Relaxed structures from a DFT study of Rh on Si's site at the Frank partial of vacancy type in Si (Fd-3m)

They can include metastable forms and reference structures, such as a clean host or a free molecule. Learned potentials proposed many of the starting structures, and made any amorphous part.

The defect in the dipole's cell (RhSi615, net moment 1 μB), relaxed in r2SCAN:
616
Lattice="21.269 -20.057 -2.2998 19.0102 20.057 1.6686 0 0 15.3992" pbc="T T T"
Si 34.036 -6.051 -0.575
Si 34.046 -3.657 -0.591
Si 29.623 -3.181 -0.556
Si 36.281 -2.791 -0.605
Si 31.855 -7.047 -0.547
Si 22.993 -13.383 -0.358
Si 23.025 -11.03 -0.366
Si 29.712 -10.595 -0.445
Si 25.254 -10.158 -0.394
Si 25.29 -7.799 -0.396
Si 20.739 -7.294 -0.361
Si 27.481 -6.796 -0.429
Si 20.736 -4.986 -0.36
Si 27.521 -4.421 -0.412
Si 16.355 -4.164 -0.354
Si 22.936 -4.208 -0.368
Si 18.634 -1.134 -0.401
Si 18.434 -17.277 -0.324
Si 20.707 -16.523 -0.337
Si 20.736 -14.173 -0.336
Si 16.18 -13.323 -0.295
Si 16.197 -10.96 -0.291
Si 18.479 -10.34 -0.328
Si 18.5 -8.021 -0.339
Si 14.025 -6.878 -0.295
Si 14.047 -4.543 -0.335
Si 22.786 -1.925 -0.327
Si 24.897 -1.1 -0.277
Si 11.761 -9.714 -0.193
Si 11.735 -7.325 -0.163
Si 24.907 1.168 -0.196
Si 7.36 -6.053 -0.083
Si 7.395 -3.635 -0.041
Si 9.666 -2.886 -0.047
Si 2.816 -0.378 0.048
Si 0.566 0.394 0.029
Si 27.193 1.367 -0.026
Si 7.317 0.439 0.135
Si 9.556 -0.348 0.245
Si 30.753 0.346 1.137
Si 32.982 -0.436 1.244
Si 32.92 -2.874 1.337
Si 13.2 -1.365 1.264
Si 39.708 -0.379 1.323
Si 37.465 0.395 1.311
Si 30.726 -6.338 1.396
Si 30.751 -3.917 1.366
Si 15.48 -1.138 1.412
Si 30.612 2.9 1.387
Si 32.88 3.651 1.382
Si 32.916 6.072 1.417
Si 26.366 -13.257 1.539
Si 26.394 -10.881 1.526
Si 28.575 -9.883 1.488
Si 28.614 -7.495 1.484
Si 24.124 -7.136 1.535
Si 24.127 -4.807 1.546
Si 26.316 -3.855 1.525
Si 19.626 -1.918 1.543
Si 15.471 1.128 1.5
Si 28.553 7.358 1.493
Si 28.522 9.744 1.522
Si 21.855 -17.287 1.587
Si 24.115 -16.489 1.575
Si 17.313 -14.126 1.623
Si 24.136 -14.126 1.564
Si 19.59 -13.423 1.595
Si 19.62 -11.084 1.593
Si 21.874 -10.315 1.564
Si 15.108 -10.095 1.642
Si 21.897 -7.982 1.56
Si 15.109 -7.75 1.625
Si 17.399 -7.241 1.589
Si 17.424 -4.943 1.574
Si 19.642 -4.224 1.566
Si 12.975 -3.652 1.589
Si 21.769 -1.146 1.593
Si 21.743 1.155 1.641
Si 17.586 1.947 1.558
Si 23.947 4.192 1.638
Si 26.249 4.57 1.62
Si 26.265 6.906 1.601
Si 21.783 8.044 1.641
Si 21.797 10.362 1.644
Si 24.078 10.988 1.611
Si 24.093 13.348 1.625
Si 12.835 -10.647 1.716
Si 26.09 -1.562 1.662
Si 23.888 1.919 1.717
Si 17.359 4.222 1.666
Si 12.777 4.417 1.734
Si 19.554 5.004 1.653
Si 19.547 7.312 1.665
Si 14.991 7.804 1.711
Si 15.021 10.165 1.718
Si 17.248 11.043 1.686
Si 17.278 13.396 1.688
Si 19.533 14.19 1.665
Si 19.561 16.54 1.676
Si 21.835 17.295 1.665
Si 8.417 -6.995 1.826
Si 10.662 -6.368 1.787
Si 10.669 -3.948 1.835
Si 12.801 6.796 1.753
Si 10.561 10.603 1.772
Si 3.975 -3.547 1.915
Si 6.249 -2.802 1.903
Si 3.991 2.801 1.949
Si 10.696 3.144 1.932
Si 6.228 3.661 1.938
Si 6.238 6.056 1.911
Si 8.417 7.056 1.878
Si 6.196 -0.388 2.033
Si 27.705 0.139 1.997
Si 3.955 0.408 1.988
Si 10.585 0.677 2.227
Si 29.707 -0.679 2.995
Si 12.638 -0.112 3.133
Si 36.283 -2.79 3.247
Si 36.318 -0.396 3.222
Si 34.085 0.402 3.189
Si 31.866 -7.064 3.315
Si 34.039 -6.052 3.277
Si 34.052 -3.656 3.262
Si 29.589 -3.147 3.264
Si 34.022 2.817 3.293
Si 36.293 3.567 3.276
Si 29.617 3.975 3.347
Si 29.715 -10.601 3.406
Si 27.476 -6.795 3.417
Si 27.507 -4.417 3.429
Si 16.466 -1.901 3.363
Si 14.27 1.585 3.431
Si 29.621 6.396 3.394
Si 31.864 7.021 3.357
Si 18.425 -17.279 3.529
Si 20.702 -16.526 3.514
Si 20.733 -14.175 3.517
Si 22.99 -13.385 3.493
Si 23.023 -11.033 3.486
Si 18.476 -10.343 3.523
Si 25.252 -10.16 3.456
Si 18.496 -8.024 3.512
Si 25.287 -7.801 3.453
Si 20.735 -7.299 3.489
Si 20.731 -4.991 3.489
Si 14.041 -4.547 3.517
Si 16.347 -4.17 3.499
Si 22.931 -4.214 3.477
Si 22.761 -1.933 3.527
Si 18.608 -1.135 3.458
Si 18.56 1.165 3.503
Si 20.7 1.939 3.55
Si 25.171 7.785 3.524
Si 25.17 10.127 3.524
Si 27.446 10.674 3.464
Si 16.177 -13.326 3.556
Si 16.194 -10.963 3.56
Si 14.02 -6.882 3.556
Si 24.867 -1.107 3.574
Si 27.311 3.688 3.556
Si 13.978 3.864 3.633
Si 20.649 4.244 3.571
Si 16.163 4.814 3.603
Si 22.863 4.969 3.558
Si 16.16 7.143 3.626
Si 22.884 7.267 3.56
Si 18.384 7.994 3.597
Si 18.4 10.328 3.605
Si 13.88 10.884 3.65
Si 20.652 11.102 3.576
Si 13.908 13.261 3.646
Si 20.679 13.441 3.585
Si 16.134 14.136 3.619
Si 22.957 14.147 3.558
Si 16.155 16.499 3.618
Si 18.412 17.301 3.606
Si 11.759 -9.717 3.659
Si 11.731 -7.328 3.688
Si 24.846 1.159 3.682
Si 11.665 7.493 3.691
Si 11.7 9.884 3.69
Si 7.361 -6.054 3.769
Si 7.396 -3.635 3.81
Si 9.667 -2.887 3.803
Si 9.559 6.322 3.801
Si 2.816 -0.379 3.905
Si 0.566 0.393 3.89
Si 27.12 1.396 3.859
Si 7.367 2.876 3.865
Si 9.549 3.891 3.85
Si 7.319 0.439 3.981
Si 9.557 -0.348 4.092
Si 30.718 0.363 4.977
Si 13.199 -1.364 5.119
Si 32.951 -0.43 5.081
Si 30.718 -6.319 5.234
Si 30.731 -3.888 5.196
Si 32.907 -2.868 5.179
Si 39.687 -0.379 5.177
Si 37.431 0.393 5.168
Si 30.604 2.906 5.236
Si 32.874 3.651 5.233
Si 28.576 -9.883 5.334
Si 28.615 -7.495 5.326
Si 15.479 -1.139 5.274
Si 32.912 6.071 5.267
Si 28.548 7.353 5.342
Si 21.856 -17.287 5.435
Si 24.116 -16.489 5.424
Si 24.137 -14.126 5.414
Si 19.583 -13.428 5.446
Si 26.367 -13.256 5.389
Si 19.614 -11.089 5.444
Si 26.395 -10.88 5.375
Si 21.87 -10.319 5.415
Si 21.892 -7.986 5.41
Si 17.395 -7.245 5.44
Si 24.119 -7.14 5.384
Si 17.42 -4.947 5.425
Si 24.119 -4.812 5.394
Si 19.638 -4.228 5.416
Si 26.306 -3.861 5.373
Si 12.974 -3.652 5.441
Si 19.614 -1.921 5.395
Si 21.754 -1.146 5.447
Si 15.468 1.127 5.372
Si 17.581 1.946 5.446
Si 26.254 6.928 5.444
Si 28.521 9.741 5.372
Si 17.302 -14.132 5.476
Si 15.103 -10.101 5.493
Si 15.105 -7.755 5.476
Si 26.055 -1.572 5.509
Si 21.685 1.155 5.493
Si 17.357 4.223 5.516
Si 23.93 4.201 5.484
Si 26.23 4.601 5.461
Si 19.551 5.005 5.499
Si 19.546 7.312 5.516
Si 21.781 8.045 5.49
Si 21.797 10.363 5.493
Si 17.248 11.042 5.537
Si 24.077 10.989 5.457
Si 24.094 13.349 5.473
Si 17.277 13.395 5.541
Si 19.532 14.189 5.517
Si 19.56 16.539 5.529
Si 21.834 17.294 5.517
Si 12.829 -10.654 5.567
Si 10.661 -6.371 5.639
Si 23.814 1.931 5.565
Si 12.777 4.418 5.585
Si 12.8 6.799 5.604
Si 14.991 7.804 5.561
Si 15.02 10.165 5.569
Si 10.567 10.592 5.628
Si 8.417 -7.001 5.678
Si 10.669 -3.95 5.686
Si 8.418 7.053 5.729
Si 3.977 -3.549 5.765
Si 6.25 -2.802 5.752
Si 27.665 0.126 5.832
Si 3.961 0.408 5.837
Si 3.993 2.801 5.799
Si 10.694 3.145 5.782
Si 6.23 3.66 5.787
Si 6.238 6.054 5.761
Si 6.201 -0.388 5.883
Si 10.577 0.678 6.075
Si 29.664 -0.669 6.836
Si 12.624 -0.115 6.985
Si 34.027 -6.043 7.128
Si 34.028 -3.648 7.116
Si 29.58 -3.134 7.109
Si 36.265 -2.789 7.1
Si 36.271 -0.395 7.084
Si 34.013 0.395 7.059
Si 34.002 2.81 7.149
Si 36.279 3.56 7.129
Si 31.844 -7.029 7.173
Si 16.476 -1.899 7.221
Si 29.597 3.968 7.198
Si 29.611 6.387 7.246
Si 31.855 7.013 7.208
Si 22.991 -13.384 7.342
Si 23.023 -11.032 7.335
Si 29.712 -10.593 7.257
Si 25.253 -10.16 7.305
Si 25.288 -7.801 7.301
Si 20.731 -7.302 7.34
Si 27.48 -6.803 7.259
Si 20.728 -4.995 7.339
Si 27.514 -4.429 7.265
Si 22.927 -4.217 7.327
Si 18.621 -1.134 7.322
Si 14.247 1.584 7.287
Si 27.445 10.664 7.317
Si 18.426 -17.279 7.376
Si 20.702 -16.525 7.362
Si 20.734 -14.175 7.365
Si 16.161 -13.336 7.409
Si 16.186 -10.973 7.41
Si 18.469 -10.349 7.374
Si 18.491 -8.029 7.362
Si 14.018 -6.885 7.407
Si 14.042 -4.549 7.368
Si 16.35 -4.169 7.352
Si 22.745 -1.939 7.379
Si 24.845 -1.106 7.421
Si 18.595 1.166 7.382
Si 27.283 3.73 7.39
Si 20.638 4.243 7.42
Si 22.842 4.973 7.402
Si 22.879 7.27 7.412
Si 25.162 7.793 7.374
Si 18.384 7.995 7.448
Si 25.166 10.132 7.374
Si 20.654 11.102 7.426
Si 20.681 13.44 7.435
Si 22.958 14.145 7.409
Si 11.753 -9.727 7.511
Si 11.729 -7.334 7.539
Si 24.757 1.164 7.524
Si 20.746 1.939 7.45
Si 13.979 3.866 7.484
Si 16.166 4.817 7.456
Si 16.16 7.145 7.477
Si 11.665 7.494 7.546
Si 18.401 10.328 7.455
Si 13.879 10.886 7.503
Si 13.904 13.264 7.501
Si 16.131 14.137 7.472
Si 16.149 16.501 7.474
Si 18.408 17.301 7.459
Si 7.36 -6.054 7.618
Si 27.015 1.454 7.61
Si 11.699 9.886 7.551
Si 7.395 -3.635 7.659
Si 9.666 -2.887 7.653
Si 2.818 -0.38 7.75
Si 0.568 0.393 7.732
Si 7.367 2.876 7.715
Si 9.549 3.892 7.702
Si 9.559 6.323 7.654
Si 7.318 0.439 7.833
Si 9.556 -0.348 7.943
Si 30.578 0.363 8.885
Si 32.883 -2.868 9.044
Si 13.193 -1.366 8.968
Si 32.86 -0.438 8.964
Si 39.693 -0.379 9.016
Si 37.44 0.393 9.002
Si 30.697 -6.281 9.103
Si 30.683 -3.828 9.087
Si 15.472 -1.138 9.122
Si 30.567 2.873 9.086
Si 32.846 3.635 9.087
Si 32.892 6.051 9.119
Si 26.367 -13.255 9.238
Si 26.394 -10.878 9.225
Si 28.574 -9.875 9.187
Si 28.608 -7.484 9.183
Si 24.123 -7.139 9.233
Si 24.127 -4.811 9.239
Si 26.322 -3.89 9.21
Si 15.456 1.127 9.218
Si 28.539 7.327 9.203
Si 28.518 9.724 9.228
Si 21.856 -17.287 9.283
Si 24.116 -16.489 9.273
Si 17.307 -14.129 9.322
Si 24.138 -14.125 9.263
Si 19.586 -13.425 9.294
Si 19.618 -11.086 9.292
Si 21.872 -10.316 9.265
Si 15.081 -10.126 9.342
Si 21.897 -7.982 9.258
Si 15.095 -7.772 9.326
Si 17.389 -7.252 9.29
Si 17.423 -4.95 9.277
Si 19.645 -4.224 9.27
Si 12.972 -3.654 9.29
Si 19.636 -1.916 9.258
Si 26.117 -1.601 9.292
Si 21.78 -1.136 9.313
Si 17.566 1.948 9.293
Si 23.91 4.189 9.316
Si 26.196 4.62 9.305
Si 26.241 6.941 9.295
Si 21.781 8.045 9.344
Si 21.797 10.363 9.346
Si 24.078 10.987 9.312
Si 24.094 13.347 9.325
Si 12.8 -10.696 9.416
Si 21.793 1.165 9.39
Si 17.361 4.226 9.37
Si 12.777 4.417 9.435
Si 19.558 5.006 9.357
Si 19.546 7.313 9.368
Si 14.992 7.804 9.412
Si 15.022 10.165 9.419
Si 17.249 11.042 9.387
Si 17.278 13.395 9.39
Si 19.534 14.188 9.366
Si 19.562 16.538 9.377
Si 21.836 17.293 9.366
Si 8.416 -6.999 9.526
Si 10.66 -6.372 9.488
Si 10.668 -3.951 9.535
Si 23.958 1.92 9.528
Si 12.802 6.795 9.454
Si 10.556 10.614 9.482
Si 3.977 -3.549 9.614
Si 6.25 -2.802 9.602
Si 27.554 0.245 9.57
Si 3.993 2.802 9.648
Si 10.695 3.144 9.633
Si 6.229 3.662 9.637
Si 6.239 6.056 9.611
Si 8.417 7.058 9.579
Si 6.198 -0.388 9.732
Si 3.959 0.408 9.685
Si 10.576 0.678 9.925
Si 12.622 -0.116 10.836
Si 36.273 -2.79 10.942
Si 29.504 -0.483 10.908
Si 36.292 -0.396 10.91
Si 34.047 0.399 10.879
Si 31.853 -7.046 11.005
Si 34.032 -6.048 10.973
Si 34.039 -3.654 10.959
Si 29.509 -3.046 11.013
Si 34.007 2.813 10.992
Si 36.282 3.563 10.974
Si 29.712 -10.595 11.105
Si 27.474 -6.791 11.118
Si 27.493 -4.412 11.141
Si 16.469 -1.901 11.067
Si 14.245 1.583 11.139
Si 29.465 3.764 11.065
Si 29.537 6.277 11.107
Si 31.798 6.949 11.059
Si 18.428 -17.279 11.222
Si 20.704 -16.525 11.211
Si 20.735 -14.174 11.213
Si 22.992 -13.384 11.191
Si 23.024 -11.032 11.184
Si 18.482 -10.331 11.221
Si 25.253 -10.158 11.155
Si 18.512 -8.007 11.21
Si 25.286 -7.799 11.153
Si 20.757 -7.267 11.187
Si 20.774 -4.949 11.187
Si 14.041 -4.55 11.216
Si 16.348 -4.17 11.199
Si 22.984 -4.144 11.176
Si 22.897 -1.839 11.213
Si 18.612 -1.135 11.166
Si 18.581 1.164 11.22
Si 27.075 3.589 11.233
Si 25.165 7.787 11.237
Si 25.168 10.128 11.23
Si 27.444 10.668 11.164
Si 16.173 -13.324 11.253
Si 16.197 -10.96 11.258
Si 14.018 -6.886 11.255
Si 25.036 -0.976 11.259
Si 25.365 1.325 11.339
Si 20.728 1.936 11.278
Si 13.978 3.866 11.335
Si 20.656 4.243 11.275
Si 16.165 4.818 11.306
Si 22.869 4.968 11.262
Si 16.159 7.145 11.328
Si 22.88 7.266 11.265
Si 18.384 7.996 11.3
Si 18.401 10.329 11.306
Si 13.879 10.886 11.349
Si 20.654 11.102 11.278
Si 13.904 13.264 11.345
Si 20.681 13.44 11.285
Si 16.131 14.137 11.318
Si 22.958 14.145 11.26
Si 16.15 16.501 11.317
Si 18.409 17.301 11.305
Si 11.753 -9.727 11.356
Si 11.729 -7.335 11.386
Si 11.665 7.494 11.391
Si 11.699 9.885 11.392
Si 7.36 -6.054 11.467
Si 7.395 -3.635 11.509
Si 9.666 -2.887 11.503
Rh 27.738 1.36 11.527
Si 9.559 6.324 11.502
Si 2.817 -0.379 11.598
Si 0.567 0.393 11.578
Si 7.366 2.876 11.565
Si 9.548 3.892 11.551
Si 7.317 0.439 11.682
Si 9.553 -0.349 11.792
Si 13.192 -1.368 12.817
Si 33.006 -0.44 12.816
Si 30.785 0.369 12.788
Si 37.443 0.393 12.845
Si 30.714 -6.308 12.927
Si 30.718 -3.872 12.887
Si 32.91 -2.871 12.884
Si 39.694 -0.378 12.863
Si 32.866 3.644 12.935
Si 28.575 -9.877 13.035
Si 28.612 -7.486 13.03
Si 15.471 -1.139 12.97
Si 30.591 2.874 12.973
Si 32.907 6.061 12.967
Si 28.54 7.334 13.042
Si 21.856 -17.286 13.133
Si 24.116 -16.489 13.123
Si 24.138 -14.125 13.113
Si 19.588 -13.424 13.142
Si 26.367 -13.255 13.088
Si 19.618 -11.085 13.141
Si 26.395 -10.878 13.075
Si 21.872 -10.316 13.113
Si 21.896 -7.983 13.109
Si 17.405 -7.236 13.137
Si 24.119 -7.141 13.085
Si 17.435 -4.937 13.121
Si 24.122 -4.816 13.101
Si 19.657 -4.216 13.111
Si 26.302 -3.88 13.091
Si 12.972 -3.655 13.139
Si 19.66 -1.91 13.083
Si 21.812 -1.138 13.128
Si 15.457 1.126 13.067
Si 17.568 1.947 13.137
Si 28.518 9.728 13.068
Si 17.31 -14.127 13.17
Si 15.11 -10.093 13.191
Si 15.113 -7.748 13.174
Si 26.124 -1.591 13.219
Si 21.854 1.161 13.152
Si 24.038 1.911 13.184
Si 17.364 4.225 13.218
Si 23.922 4.188 13.199
Si 26.208 4.587 13.19
Si 19.561 5.006 13.204
Si 26.251 6.916 13.155
Si 19.546 7.313 13.218
Si 21.783 8.044 13.195
Si 21.798 10.362 13.196
Si 17.248 11.043 13.236
Si 24.078 10.986 13.165
Si 24.094 13.347 13.176
Si 17.277 13.396 13.238
Si 19.533 14.189 13.215
Si 19.561 16.539 13.225
Si 21.835 17.294 13.215
Si 12.836 -10.648 13.264
Si 10.66 -6.372 13.336
Si 12.775 4.419 13.284
Si 12.8 6.798 13.302
Si 14.99 7.806 13.26
Si 15.021 10.166 13.267
Si 10.561 10.603 13.322
Si 8.416 -7 13.374
Si 10.667 -3.952 13.384
Si 8.417 7.056 13.428
Si 3.977 -3.548 13.464
Si 6.249 -2.801 13.451
Si 27.792 0.034 13.539
Si 3.959 0.408 13.535
Si 3.993 2.802 13.498
Si 10.694 3.145 13.482
Si 6.229 3.661 13.487
Si 6.238 6.056 13.461
Si 6.199 -0.388 13.582
Si 10.574 0.678 13.774
Si 29.732 -0.745 14.617
Si 12.62 -0.117 14.683
Si 36.335 -0.397 14.777
Si 34.107 0.399 14.752
Si 34.023 2.813 14.842
Si 36.292 3.566 14.824
Si 16.485 -1.896 14.907
Si 29.613 3.983 14.908
Si 29.62 6.397 14.948
Si 31.864 7.02 14.906
Si 18.628 1.167 15.039
Si 14.241 1.583 14.983
Si 27.445 10.667 15.011
Si 20.789 1.936 15.075
Si 27.311 3.671 15.093
Si 20.649 4.239 15.125
Si 22.855 4.963 15.123
Si 22.886 7.261 15.113
Si 25.171 7.779 15.087
Si 18.383 7.997 15.148
Si 25.17 10.123 15.08
Si 20.653 11.103 15.126
Si 20.68 13.442 15.134
Si 22.958 14.147 15.109
Si 13.978 3.866 15.182
Si 16.166 4.819 15.153
Si 16.158 7.146 15.176
Si 11.665 7.493 15.241
Si 11.699 9.885 15.24
Si 18.4 10.329 15.154
Si 13.879 10.885 15.199
Si 13.905 13.262 15.194
Si 16.132 14.137 15.167
Si 16.152 16.501 15.165
Si 18.41 17.301 15.154
Si 7.365 2.876 15.415
Si 9.548 3.892 15.401
Si 9.558 6.323 15.351
